Simulation summary

chalcopyrite CuBSe2 (I-42d); r2SCAN; Frohlich parameter (hole): 0.15; dimensionless Fröhlich coupling strength for conduction electrons: 0.14
rock-salt magnesium selenide; r2SCAN; Frohlich parameter (hole): 2.2; dimensionless Fröhlich coupling strength for conduction electrons: 1.2
In3AlAs4 (P-43m); r2SCAN; Frohlich parameter (hole): 0.29; dimensionless Fröhlich coupling strength for conduction electrons: 0.088
Al4Sb3As (P-43m); r2SCAN; Frohlich parameter (hole): 0.16; dimensionless Fröhlich coupling strength for conduction electrons: 0.10
Cu2Ga2Te3Se (C2); r2SCAN; Frohlich parameter (hole): 0.18; dimensionless Fröhlich coupling strength for conduction electrons: 0.087
alpha-aluminum arsenate; r2SCAN; Frohlich parameter (hole): 7.5; dimensionless Fröhlich coupling strength for conduction electrons: 1.8
ordered Sn<sub>0.75</sub>Ge<sub>0.25</sub>O<sub>2</sub> (Immm); r2SCAN; Frohlich parameter (hole): 2.6; dimensionless Fröhlich coupling strength for conduction electrons: 1.0
gallium antimonide; r2SCAN; Frohlich parameter (hole): 0.049; dimensionless Fröhlich coupling strength for conduction electrons: 0.016